crystal, symmetry, method, remark, E_form [eV per atom]
tetragonal In2Ru4Lu3Y3, I4/mmm, PET-MAD-S 1.6 (machine-learned potential), -, -0.53
AuAg3, Pmm2, PBEsol, -, -0.03
hexagonal AlZnTa4N2, P-6m2, r2SCAN, -, -0.65
monoclinic GaIn3N2SbP, Cm, SCAN, doubtful: it includes the strain energy of another functional's geometry, 0.02